Computed values

Within MACE-MPA-0 (machine-learned potential), rhombohedral Ti$_{3}$IrNi$_{3}$Si$_{5}$ (R3m) is found to have a ΔH$_{f}$ of -0.46 eV per atom.
Ca2Co3Cd (R-3m) (spins 120° order) was studied in DFT (PBEsol), where its average nearest-neighbor distance equals 2.718 Å.
Within AM05, orthorhombic V$_{2}$CuGa (Ama2) (remark: doubtful: it includes the strain energy of another functional's geometry) is found to have a ΔH$_{f}$ of -0.02 eV per atom.
Within OFR2, tetragonal SrTa$_{7}$O$_{9}$ (P4/mmm) is found to have a volume of 12.5 Å^3/atom.
Within HISS+SOC, BiInTe3 (R3m) is found to have a calculated E$_{gap}$ of 0.30 eV.
orthorhombic BeSiN2 (Pna21) (-1.5% biaxial strain in the (010) plane) was studied in HSE06 hybrid DFT, where its calculated E$_{gap}$ equals 6.50 eV.
GaY2N3 (Amm2) was studied in r2SCAN meta-GGA, where its hole effective mass m$_{h}$* harmonically averaged over directions equals 0.308 m0.
Within rev-vdW-DF2, monoclinic InGaCl$_{6}$ (C2) is found to have a ΔH$_{f}$ of -1.23 eV per atom.
monoclinic HfTaSeTe$_{3}$ (Pm) (ε$_{biax}$ = +1% in the (001) plane) was studied in HISS, where its calculated E$_{gap}$ equals 0.00 eV.
trigonal InBi$_{4}$Se$_{7}$ (P$\bar{3}$m1) (+2% (0001) biaxial strain, out-of-plane dimension fixed) was studied in r2SCAN+rVV10 (remark: doubtful: the average over energy may be far from the value at the Fermi level itself, and can even change the other way), where its density of states within about 0.4 eV of the Fermi energy equals 0.242 states/eV per atom.
full-Heusler MnCo$_{2}$Al (ε$_{biax}$ = -1.5% in the (001) plane) was studied in DFT (PBEsol), where its total magnetic moment per atom equals 1.00 Bohr magnetons per atom. In the lab, unstrained MnCo2Al (Fm-3m) shows a saturation moment per atom of 1.01 μB (bulk).
monoclinic Hf$_{2}$TiSe$_{6}$ (C2/m) (+1% strain applied along the [010] axis) was studied in rev-vdW-DF2, where its volume equals 23.9 Å^3/atom.